First-principles data

| crystal | case | method | remark | result |
|---|---|---|---|---|
| polar orthorhombic (Pca21) Hf0.5Zr0.5O2 with Gd on 6.25% of the cation sites, Ge on 3.12% of the cation sites and compensating vacancies on 1.56% of the O sites | stress-free, one quasi-random Zr15Hf14Gd2GeO63 cell | HSE06 on r2SCAN+rVV10 geometries | not checked against measurements; 4f levels left out | calculated band gap Eg (counting any defect levels) 5.22 eV |
| (100) 180° domain wall in orthorhombic Pca21 HfO2 | with the tetragonal pattern reversed and the polar layers in register, strained across the polar axis by 0% along a and -1.5% along b | HSE06 on r2SCAN+rVV10 geometries | not checked against measurements | calculated band gap Eg (of a single domain, on the supercell's k-mesh) 6.12 eV; calculated band gap Eg (with the walls, on the supercell's k-mesh) 5.87 eV; valence-band edge shift with respect to the single domain 0.19 eV; Ec − Ec(single domain) -0.07 eV |
| ZrO2 in the tetragonal P42/nmc structure with Mg replacing 6.25% of the cations, charge-balanced by vacancies on 3.12% of the O sites | clamped to the polar phase's (111) plane at -2% biaxial strain, in its own lowest orientation, one quasi-random Zr30Mg2O62 cell | r2SCAN meta-GGA | not checked against measurements | calculated band gap Eg (counting any defect levels) 4.56 eV |
| perovskite (SrTiO3)_4 containing 3 substitutional Ba at Sr positions | lowest arrangement found, (111) film at 0% biaxial strain, space group Pm | DFT (PBEsol) | not checked against measurements; for one orientation of the dopants | calculated band gap Eg 2.19 eV |